Calculated properties

Ge2TeS [Pm]; DFT (PBE); ρ_calc: 4.795 g/cm³; mean distance to the closest neighbouring atom: 2.560 Å; mean bond length at the Te site for 3-fold coordination: 2.835 Å; mean bond length at the S site for 3-fold coordination: 2.511 Å
SrCo2As2(101) surface [I4/mmm], 3.7 Å film; DFT (PBEsol); DOS near EF (about ±0.2 eV): 0.862 states/eV per atom; DOS spin polarization near EF: -64.69 %; largest single-site spin moment (m_max): 0.828 μB